{"formula": "Si jump along O-Si⁴⁺-O around site 29 (Si-O-Si bond angles of 158° and 144°) in Si(110)/SiO2 interface model D", "xc": "PET-MAD (a learned potential)", "formation energy relative to the atom in crystalline Si [eV]": 4.23, "energy change in the hop [eV]": -0.750}
{"formula": "O–Si(IV)–O migration pathway of phosphorus at the interface between Si(110) and SiO2 (structure C, around site no. 30, Si–O–Si bridges of 156° and 147°)", "xc": "r2SCAN (VASP, on a learned potential's structure)", "formation energy relative to the atom in crystalline Si [eV]": 4.02, "energy change in the hop [eV]": 0.215}